Calculated properties

- K3BF6 (space group Fm-3m): HSE06 net moment 0.00 μB per atom
- Cs2SnF6 (space group P-3m1): HSE06 net moment 0.00 μB per atom
- ErMo2GaAl3 (space group Fmm2): r²SCAN (remark: 4f moments left out) net moment 0.00 μB per atom
- MgGa2Te2Cl2 (space group P3m1): r²SCAN+rVV10 net moment 0.00 μB per atom
- La6RuSi3 (space group Immm): r²SCAN net moment 0.00 μB per atom
- Lu2Cu2In (space group P4/mbm): r²SCAN net moment 0.00 μB per atom
- Sr3Ca2Si5 (space group Cmcm): r²SCAN net moment 0.00 μB per atom
- Li2OsZn3 (space group P-3m1): r²SCAN net moment 0.00 μB per atom
- Rb3(CO3)F (space group R-3c): r²SCAN+rVV10 net moment 0.00 μB per atom
- YW2Ga4 (space group I4/mmm): r²SCAN net moment 0.00 μB per atom
- Bi2CoFeO6 (space group P4mm): PBEsol net moment 0.10 μB per atom
- PtBe12 (space group I4/mmm): PBE net moment 0.00 μB per atom
- SmAg3(PO4)3 (space group Fm-3c): r²SCAN (remark: 4f moments left out) net moment 0.00 μB per atom
- YWCo3B4 (space group P21/m): r²SCAN net moment 0.00 μB per atom
- PbEuS2 (space group P4/mmm): r²SCAN+rVV10 (remark: the magnetic order is undecided) net moment 0.00 μB per atom
- Ruddlesden–Popper Li2SrNb2O7 (space group I4/mmm): r²SCAN net moment 0.00 μB per atom